- Ti3Au4 (I4/mmm): PBEsol volume 16.4 Å³/atom
- Pd₆Zn₂B (Fm3̄m), (111)-oriented surface, 18.3 Å film: r²SCAN+D3(BJ)-ATM density of states within about 0.2 eV of the Fermi level 0.248 states/eV per atom
- LiNiSO4F (P-1), Mn substituting for Li, 1 in 4: HSE06 (remark: doubtful: the run may have ended in a false, metastable or unconverged electronic or spin state) calculated widest gap near the Fermi level 2.180 eV, calculated gap between filled and empty levels 2.180 eV, net spin moment of the cell 6 μB, largest spin moment on one atom 4.623 μB
- K2PbMo2O8 (R-3m): vdW-DF (remark: doubtful: it includes the strain energy of another functional's geometry) formation energy -2.24 eV/atom
- RhPd₃ (Pm3̄m), neutral C interstitial (Cᵢ), 32-atom cell: r²SCAN density of states within about 0.4 eV of the Fermi level 1.478 states/eV per atom
- Sr₃Bi₂ (P3̄m1), (112̄0)-oriented surface, 14.1 Å film: HSEsol calculated band gap 0.50 eV
- LaYTl2S4 (P2/m), neutral Tl-on-La antisite, 32-atom cell, from the pure elements: HSE06 (remark: doubtful: it includes the strain energy of another functional's geometry) formation energy 6.22 eV
- CrFePd₂Pt₄ (P4/mmm): PBEsol magnetic moment 0.89 μB/atom